DFT results

Q: What does PBEsol give for neutral V<sub>Ti</sub> (site 2 of 3) in Ti<sub>2</sub>Se<sub>3</sub> [#148] (30 atoms per supercell)?
A: The D(E) averaged from about 0.4 eV below to about 0.4 eV above E<sub>F</sub> is 0.548 states/eV per atom.

Q: What does AM05 give for Sc<sub>4</sub>InSnC<sub>2</sub> [#187]?
A: The D(E) averaged from about 0.2 eV below to about 0.2 eV above E<sub>F</sub> is 0.470 states/eV per atom.